Simulation summary

## surface reaction RuF_ad → Ru_ad + F_ad on O/Ru(0001) (O precoverage 11.8 atoms nm⁻²), lateral cell area: 1.02 nm²
rev-vdW-DF2 results
Ru-F distance in the transition state (breaking bond): 2.17 Å
magnitude of the transition state's imaginary frequency (rigid slab): 49 cm-1
net Bader charge on the adsorbate in the transition state: 0.56 e
zero-point correction to the forward barrier: -0.01 eV